At the DFT (r2SCAN) level, Ba2IrPtSe6 in Fm-3m (at 2 GPa) shows a density of states N(E) averaged over approximately E$_{F}$ ± 0.2 eV of 1.079 states/eV per atom.
At the HSE06+BSE level, MgVO$_{3}$ in Cmcm (under biaxial strain of -3% in the (010) plane) shows a binding energy of the first direct exciton of 3.202 eV and an energy of the first bright exciton of 2.727 eV.